Simulation summary

At the r2SCAN+rVV10 level, an inhibitor layer of trimethylamine (bound by NMe3 → C3H8N* + ½ H2) on pristine Ru(0001) (lateral cell area 1.57 nm², 0.6 molecules per square nanometre) shows a mean length of the C-Ru bonds to the surface of 2.28 Å, a mean length of the N-Ru bonds to the surface of 2.18 Å, a mean Bader charge of a molecule's largest adsorbed fragment of -0.20 e and a change in the cell's dipole moment from the uninhibited surface (positive if its positive end points outward) of 0.66 e Å.